[DFT-PBEsol] TaLaBa2Se6 [R-3, No. 148]: lowest zone-centre optic mode frequency (negative when imaginary) = 25.41 cm⁻¹
[DFT-PBEsol] Zn3SSeTe [Cm, No. 8], +1.12% shear strain between [001] and [010]: lowest zone-centre optic mode frequency (negative when imaginary) = 59.47 cm⁻¹
[DFT-r2SCAN] Au2Zr [I4/mmm, No. 139]: lowest zone-centre optic mode frequency (negative when imaginary) = 99.32 cm⁻¹
[PET-OMAD-S (machine-learned potential)] Ru2LaBGe2 [P4/mmm, No. 123]: lowest zone-centre optic mode frequency (negative when imaginary) = -97.22 cm⁻¹